First-principles data

We ran HISS on a 2D form of In2SSe2 in C2/m (2-layer-thick film) and found that its calculated bandgap is 2.60 eV.

When KTlCu2Cl4(100) surface in I222 (d_slab = 11.0 Å) is calculated with PBEsol, the EA is 3.51 eV.

When GaAlIn3BP6 in Cm is calculated with PBEsol, the CBM effective mass is 0.45 mₑ.

When a neutral Pd-on-Pt antisite in Sc4Pt2PdCu in R-3m (32-site supercell, all Δμ = 0 relative to the elemental phases) is calculated with r²SCAN, the energy of formation is 0.93 eV.

When Ag8Sn3 in C2/m is calculated with HSE06, the density of states N(E) averaged over approximately EF ± 0.4 eV is 0.265 states/eV per atom.

When a neutral In vacancy in GdCu4In in F-43m (24-atom host supercell) is calculated with r²SCAN (remark: doubtful), the net spin magnetisation per cell is 29.67 μ_B and the maximum local spin moment is 6.869 μ_B.

When a sheet of Sb2SeTe2 in C2/m (1 layer) is calculated with PET-OMAD-S+D3(BJ) (machine-learned potential), the heat of formation is -0.01 eV per atom.

We ran r²SCAN on a neutral Y-on-Ni antisite (next to 12 Ni, 1 Si and 1 Y) in YNi11Si in C2/m (26-site supercell, all Δμ = 0 relative to the elemental phases) and found that its energy of formation is -0.44 eV.

When Ga4Al2AsSb5(100) surface in C2 (d_slab = 6.4 Å) is calculated with HSE06, the calculated direct band gap is 0.619 eV.

When a (100)-oriented film of YMn2GeSi (around 8 angstroms thick, outermost manganese swapped out for chromium) is calculated with r²SCAN, the magnetization M is 1.29 μ_B/atom.

We ran r²SCAN on a substitutional Cr impurity (11-fold site) in omega-phase Ti (1 out of 36) and found that its cell parameter a is 4.559 Å, its unit-cell edge length c is 2.808 Å, its average nearest-neighbor distance at the 11-coordinate dopant site is 2.817 Å and its ΔV_atom/V_atom is -0.955 %.

We ran HSE06 on substitutional As on the Sb site (site 2 of 3) in La2Pd3AuSb4 in C222 (1 out of 12) and found that its substitution energy is -0.05 eV.